* amorphous In-Ga-Zn oxide (In:Ga:Zn = 1:3:6), Zn atom (bonded to 4 O; 3.62 Å from the defect) at interstitial H (charge -1; as a hydroxyl; nearest metals Zn at 2.6 Å, Zn at 2.7 Å, Zn at 2.9 Å, Ga at 3.0 Å and In at 3.2 Å): HSE06 on r2SCAN geometries (remark: such values missed their lab check; a learned potential made the glass; it may ionize in a larger cell; metals trap two of the electrons, and in HSE06 such forms are almost never as stable as charge +1) quadrupole coupling C_Q of ⁶⁷Zn 11.1 MHz
* amorphous ternary oxide containing indium and zinc in a mole ratio of 1 to 5, Zn atom (bonded to 4 O at 1.96 to 2.01 Å), defect-free, melt-quenched sample 5: HSE06 on r2SCAN geometries (remark: such values missed their lab check; a learned potential made the glass; the sign means little, as η is near 1) quadrupole coupling C_Q of ⁶⁷Zn -12.2 MHz
* a-InGaZnO (In:Ga:Zn = 5:1:6), Zn atom (bonded to 4 O; 3.05 Å from the defect) at an O vacancy holding one H (charge +1; as H on metal; the missing O was bonded to 2 In and 2 Zn; nearest metals Zn at 1.7 Å, In at 2.0 Å, In at 2.6 Å, Zn at 2.8 Å and Zn at 3.0 Å): HSE06 on r2SCAN geometries (remark: such values missed their lab check; a learned potential made the glass) quadrupole coupling C_Q of ⁶⁷Zn 13.6 MHz
* a-InGaZnO (In:Ga:Zn = 2:3:1), Zn atom (neighbours O at 1.96, 1.97 and 2.06 Å; H at 1.82 Å; nearest metal Ga at 2.97 Å; 1.82 Å from the defect) at an O vacancy with one H 2.5 Å away (charge -1; as H on metal; the missing O was bonded to 2 In, 1 Ga and 1 Zn; the metals nearest to the vacant site are In at 1.6 Å, Ga at 1.7 Å, Zn at 2.3 Å, In at 2.6 Å and In at 3.5 Å): HSE06 on r2SCAN geometries (remark: such values missed their lab check; a learned potential made the glass; metals trap two of the electrons, and in HSE06 such forms are almost never as stable as charge +1) quadrupole coupling C_Q of ⁶⁷Zn 49.1 MHz, field-gradient asymmetry η 0.43
* a-InGaZnO (In:Ga:Zn = 1:2:1), Zn atom (with a share of the trapped electrons; neighbours O at 2.06 and 2.06 Å; nearest metal Ga at 2.95 Å; 4.62 Å from the defect) at an O vacancy holding one H (charge -1; as H on metal; the missing O was bonded to 2 In, 1 Ga and 1 Zn; nearest metals Zn at 1.9 Å, In at 2.3 Å, In at 2.3 Å, Ga at 2.5 Å and In at 3.4 Å): HSE06 on r2SCAN geometries (remark: such values missed their lab check; a learned potential made the glass; it may ionize in a larger cell; metals trap two of the electrons, and in HSE06 such forms are almost never as stable as charge +1) quadrupole coupling C_Q of ⁶⁷Zn 29.3 MHz, field-gradient asymmetry η 0.27
* amorphous ternary oxide containing indium and zinc in a mole ratio of 1 to 2, Zn atom (bonded to 4 O at 1.94 to 2.02 Å), defect-free, melt-quenched sample 7: DFT-r2SCAN (remark: such values missed their lab check; a learned potential made the glass) quadrupole coupling C_Q of ⁶⁷Zn 24.1 MHz, field-gradient asymmetry η 0.42
* a-InGaZnO (In:Ga:Zn = 2:1:2), Zn atom (bonded to 4 O; 3.78 Å from the defect) at interstitial H (charge -1; as H on metal; nearest metals Zn at 1.6 Å, Ga at 2.9 Å, In at 3.0 Å, Zn at 3.0 Å and In at 3.5 Å): LAK on r2SCAN geometries (remark: such values missed their lab check; a learned potential made the glass; usually not the lowest form at this charge) quadrupole coupling C_Q of ⁶⁷Zn -20.6 MHz
* amorphous ternary oxide containing gallium and zinc in a mole ratio of 1 to 2, Zn atom (bonded to 4 O; 3.57 Å from the defect) at an O vacancy holding one H (charge +1; as H on metal; the missing O was bonded to 3 Ga; nearest metals Ga at 1.8 Å, Ga at 1.9 Å, Ga at 2.5 Å, Zn at 3.4 Å and Zn at 3.6 Å): HSE06 on r2SCAN geometries (remark: such values missed their lab check; a learned potential made the glass; includes a lasting rearrangement of the glass) quadrupole coupling C_Q of ⁶⁷Zn 26.5 MHz
* amorphous ternary oxide containing indium and zinc in a mole ratio of 2 to 1, Zn atom (neighbours O at 1.92, 1.94, 1.96 and 2.09 Å; nearest metal Zn at 2.97 Å; 2.47 Å from the defect) at interstitial H (charge +1; as a hydroxyl; nearest metals Zn at 2.4 Å, Zn at 2.5 Å, Zn at 2.5 Å, In at 2.8 Å and Zn at 2.9 Å): DFT-r2SCAN (remark: such values missed their lab check; a learned potential made the glass) quadrupole coupling C_Q of ⁶⁷Zn 22.3 MHz, field-gradient asymmetry η 0.41
* a-InGaZnO (In:Ga:Zn = 4:1:1), Zn atom (bonded to 5 O; 3.63 Å from the defect) at an O vacancy with one H 2.6 Å away (charge -1; as H on metal; the missing O was bonded to 3 In and 1 Zn; the metals nearest to the vacant site are Ga at 1.7 Å, In at 1.7 Å, In at 2.5 Å, In at 2.9 Å and Zn at 3.2 Å): HSE06 on r2SCAN geometries (remark: such values missed their lab check; a learned potential made the glass; metals trap two of the electrons, and in HSE06 such forms are almost never as stable as charge +1; the sign means little, as η is near 1) quadrupole coupling C_Q of ⁶⁷Zn -17.2 MHz
* amorphous ternary oxide containing gallium and zinc in a mole ratio of 2 to 1, Zn atom (bonded to 4 O at 1.92 to 2.01 Å), defect-free, melt-quenched sample 8: HSE06 on r2SCAN geometries (remark: such values missed their lab check; a learned potential made the glass) quadrupole coupling C_Q of ⁶⁷Zn 20.6 MHz
* amorphous ternary oxide containing gallium and zinc in a mole ratio of 1 to 5, Zn atom (neighbours O at 1.95, 2.05, 2.12 and 2.42 Å; H at 1.74 Å; nearest metal Ga at 2.96 Å; 1.74 Å from the defect) at an O vacancy with one H 2.3 Å away (charge -1; as H on metal; the missing O was bonded to 2 Ga and 1 Zn; the metals nearest to the vacant site are Ga at 1.6 Å, Ga at 1.8 Å, Zn at 2.5 Å, Zn at 2.9 Å and Zn at 3.3 Å): DFT-r2SCAN (remark: such values missed their lab check; a learned potential made the glass; metals trap two of the electrons, and in HSE06 such forms are almost never as stable as charge +1) quadrupole coupling C_Q of ⁶⁷Zn 38.7 MHz, field-gradient asymmetry η 0.30